Calculated properties

r2SCAN predicts that H diffusion along the coincidence interface of Mo(110) with N-terminated wurtzite AlN(000-1) (6:5 coincidence cell, rotation angle 19.5°, AlN strained by 1.4% and -0.6%) (remark: this method missed its lab check; an idealized interface) has an activation energy Q for diffusion parallel to [-111], incl. any defect formation of 0.71 eV, an activation energy Q for diffusion parallel to [1-12], incl. any defect formation of 0.71 eV, an activation energy difference relative to bulk diffusion, along the easiest direction of 0.54 eV and a segregation-corrected activation energy difference, Qgb + E_seg − Q_bulk (easiest direction) of -0.03 eV. r2SCAN gives N diffusion along the coincidence interface of Ir(111) with N-terminated WC-type TaN(0001) (16:13 coincidence cell, rotation angle 13.9°, TaN strained by 2.7% and 2.7%) (remark: this method missed its lab check; an idealized interface; some host atoms leave their sites in the lowest form) an activation energy Q for diffusion parallel to [-101], incl. any defect formation of 1.18 eV, an activation energy Q for diffusion parallel to [1-21], incl. any defect formation of 1.18 eV, an activation energy difference relative to bulk diffusion, along the easiest direction of -1.08 eV and a segregation-corrected activation energy difference, Qgb + E_seg − Q_bulk (easiest direction) of -2.60 eV. PBEsol gives Cu diffusion in bulk fcc Ir (remark: the same calculation in r2SCAN missed its lab check) a Q (formation + migration) of 4.36 eV. PBEsol gives C diffusion along the coincidence interface of Rh(111) with TiN(001) (matched at 16:11 surface cells, rotated by 4.3°, TiN strained by 2.4% and -0.8%) (remark: the same calculation in r2SCAN missed its lab check; an idealized interface) an activation energy Q for diffusion parallel to [-101], incl. any defect formation of 1.59 eV, an activation energy Q for diffusion parallel to [1-21], incl. any defect formation of 1.59 eV, an activation energy difference relative to bulk diffusion, along the easiest direction of -0.23 eV and a segregation-corrected activation energy difference, Qgb + E_seg − Q_bulk (easiest direction) of -1.08 eV. RPBE gives Cl diffusion along the coincident-site Rh(111)/TaN(0001) heterointerface (N-terminated, WC-type TaN) (16:13 coincidence cell, rotation angle 13.9°, TaN strained by 1.5% and 1.5%) (remark: the same calculation in r2SCAN missed its lab check; an idealized interface) an activation energy Q for diffusion parallel to [-101], incl. any defect formation of 1.70 eV, an activation energy Q for diffusion parallel to [1-21], incl. any defect formation of 1.70 eV, an activation energy difference relative to bulk diffusion, along the easiest direction of -0.90 eV and a segregation-corrected activation energy difference, Qgb + E_seg − Q_bulk (easiest direction) of -2.73 eV. r2SCAN predicts that grain boundary diffusion of O in bcc Nb along the Σ3(112)[1-10] symmetric tilt boundary (remark: this method missed its lab check) has an activation energy Q for diffusion parallel to [1-10], incl. any defect formation of 1.54 eV, an activation energy Q for diffusion parallel to [11-1], incl. any defect formation of 1.49 eV, an activation energy difference relative to bulk diffusion, along the easiest direction of 0.39 eV and a segregation-corrected activation energy difference, Qgb + E_seg − Q_bulk (easiest direction) of 0.16 eV. RPBE predicts that Zn migration along the hcp Ru (20-21)[1-210] symmetric tilt GB (remark: the same calculation in r2SCAN missed its lab check) has an activation energy Q for diffusion parallel to [1-210], incl. any defect formation of 2.90 eV, an activation energy Q for diffusion parallel to [10-1-4], incl. any defect formation of 4.24 eV, an activation energy difference relative to bulk diffusion, along the easiest direction of -1.50 eV and a segregation-corrected activation energy difference, Qgb + E_seg − Q_bulk (easiest direction) of -2.23 eV. rev-vdW-DF2 gives F migration in bulk Rh (remark: the same calculation in r2SCAN missed its lab check) a Q (formation + migration) of 2.37 eV. r2SCAN predicts that B diffusion along the coincidence interface of Rh(111) with bcc Ta(110) (coincidence lattice with 6:5 surface cells, θ = 19.5°, ε(Ta) = -0.4%, -2.4%) (remark: this method missed its lab check; an idealized interface) has an activation energy Q for diffusion parallel to [-101], incl. any defect formation of 1.68 eV, an activation energy Q for diffusion parallel to [1-21], incl. any defect formation of 1.74 eV, an activation energy difference relative to bulk diffusion, along the easiest direction of -0.49 eV and a segregation-corrected activation energy difference, Qgb + E_seg − Q_bulk (easiest direction) of -0.74 eV. RPBE predicts that As diffusion along the coincidence interface of Rh(111) with Al-terminated α-Al2O3(0001) (matched at 3:1 surface cells, rotated by 30°, Al2O3 strained by -2.2% and -2.2%) (remark: the same calculation in r2SCAN missed its lab check; an idealized interface; the cell's two interfaces act on each other across the thin layer) has an activation energy Q for diffusion parallel to [-101], incl. any defect formation of 1.27 eV, an activation energy Q for diffusion parallel to [1-21], incl. any defect formation of 1.27 eV, an activation energy difference relative to bulk diffusion, along the easiest direction of -1.28 eV and a segregation-corrected activation energy difference, Qgb + E_seg − Q_bulk (easiest direction) of -1.87 eV. r2SCAN predicts that grain boundary diffusion of Mg in bcc Mo along the Σ3(112)[1-10] symmetric tilt boundary (remark: this method missed its lab check) has an activation energy Q for diffusion parallel to [1-10], incl. any defect formation of 3.98 eV, an activation energy Q for diffusion parallel to [11-1], incl. any defect formation of 3.80 eV, an activation energy difference relative to bulk diffusion, along the easiest direction of -0.52 eV and a segregation-corrected activation energy difference, Qgb + E_seg − Q_bulk (easiest direction) of -0.54 eV. r2SCAN+rVV10 gives C diffusion along the coincidence interface of Rh(111) with two sheets of graphene (matched at 13:16 surface cells, rotated by 13.9°, graphene strained by -1.6% and -1.6%) (remark: the same calculation in r2SCAN missed its lab check; an idealized interface) an activation energy Q for diffusion parallel to [-101], incl. any defect formation of 0.81 eV, an activation energy Q for diffusion parallel to [1-21], incl. any defect formation of 0.81 eV, an activation energy difference relative to bulk diffusion, along the easiest direction of -0.87 eV and a segregation-corrected activation energy difference, Qgb + E_seg − Q_bulk (easiest direction) of -1.32 eV.